formula  symmetry  case  functional  remark  result
Mg2CrCo3S8  R-3m  neutral Mg vacancy, 28-atom cell  MS-B86bl  not the ground state  net spin magnetization integrated over the cell 4.011 μB; maximum site-projected spin moment 2.891 μB
CaMn₂Bi₂  P3̄m1, No. 164  Ag at the Mn position, substituted fraction x = 1/12  r2SCAN+rVV10  doubtful: the moment doesn't fit the electron count, so bands are partly filled on this k-mesh  net spin magnetization integrated over the cell 5.11 μB; maximum site-projected spin moment 4.451 μB
ZnFePO₅  P1̄, No. 2  Sb at the P position, substituted fraction x = 1/4  mTASK  -  net spin magnetization integrated over the cell 0.000 μB; maximum site-projected spin moment 4.266 μB
ZnAl₄O₇  C2/c, No. 15  neutral antisite Zn on the Al sublattice (site 2 of 2), 48-atom host supercell  r2SCAN+rVV10  -  net spin magnetization integrated over the cell 1 μB; maximum site-projected spin moment 0.607 μB
Rh2O3(II)-type Al₂O₃  -  Te at the Al position, substituted fraction x = 1/16  r2SCAN+D3(BJ)  -  net spin magnetization integrated over the cell 1 μB; maximum site-projected spin moment 0.215 μB
Mg₆TiO₈  Fm3̄m, No. 225  neutral Ti self-interstitial, 30-atom host supercell  r2SCAN+rVV10  -  net spin magnetization integrated over the cell 2 μB; maximum site-projected spin moment 1.072 μB
VCrPd14  P4/mmm  neutral Pd vacancy (site 3 of 5), 32-atom cell  HSE12s  doubtful  net spin magnetization integrated over the cell 6.352 μB
B-Ta₂O₅  C2/c, No. 15  Mo at the Ta position, doped with 25% molybdenum  mBJ  -  net spin magnetization integrated over the cell 1 μB; maximum site-projected spin moment 0.839 μB
ordered AlP₀.₂₅As₀.₂₅Sb₀.₅  P3m1, No. 156  neutral vacancy on the P sublattice, 32-atom host supercell  MVS  doubtful: the moment doesn't fit the electron count, so bands are partly filled on this k-mesh  net spin magnetization integrated over the cell 0.790 μB; maximum site-projected spin moment 0.062 μB
MgCdZnSe₃  Imm2, No. 44  neutral H at an interstitial site, 30-atom host supercell  SCAN+rVV10  -  net spin magnetization integrated over the cell 1 μB; maximum site-projected spin moment 0.257 μB
Si  C2/m, No. 12  Al at a substitutional site (site 1 of 4), doped with 2.08% aluminum  WC  doubtful  net spin magnetization integrated over the cell 0.190 μB; maximum site-projected spin moment 0.015 μB
ZrPdTe4  P-3m1  Mo substituting for Zr, 1 in 4  HSEsol  -  net spin magnetization integrated over the cell 2.886 μB; maximum site-projected spin moment 2.356 μB